DFT results

InGaZnO4 (P2/m), Re on Ga's site, with its cations ordered, net spin 1 μB at charge +3 and 2 μB at charge +2 / HISS + one-dimensional multiphonon theory with HSE06 coupling (remark: from an extrapolated curve; other routes probably dominate; the repulsion is overstated; such values missed their lab check badly, and real capture can be far faster) / hole trapping cross-section at 300 K, direct multiphonon mechanism, trap charge +2 before capture: 8e-23 cm²
low-cristobalite SiO2 (101) facet terminated by single silanols at 4.9/nm², Cl atom (in AlCl2; bonded to Al; accepting an H bond from O; one of 2 alike) of the adsorbed product of the step O-H* + AlCl3 → O-AlCl2* + HCl, adsorption density 0.61 nm⁻² / r²SCAN on r²SCAN+rVV10 geometries (remark: the product may have lower forms) / atoms-in-molecules (AIM) charge on Cl in the ground state: -0.80 e / final-state partial charge on Cl from Bader analysis, including the charge of the core hole: 0.04 e / number of electrons gained by the adsorbate on core-hole formation from Bader analysis, which overestimates the charge transfer: 0.11 / CLS_max − CLS_min for Cl 2p3/2 over like atoms (initial state): 0.09 eV